First-principles data

compound  system  theory  remark  core-level Si 2p3/2 binding-energy shift (relative to Si bonded to 4 O in gaseous Si(OEt)4) [eV]
hydroxylated m-HfO₂(1̄11) with terminal and bridging OH coverages of 2.3 and 2.3 nm⁻²  Si atom (in C4H11O3Si; bonded to 3 O, and to 2 O of the surface) of the adsorbed product of the step O-Si(OEt)3* + H2O → O-Si(OH)(OEt)2* + EtOH (earlier: Si(OEt)4 binds at O-H and loses OEt as EtOH), coverage 0.76 per nm²  HSE06 ΔSCF on r²SCAN+rVV10 geometries  not checked against measurements; the product may have lower forms  -0.25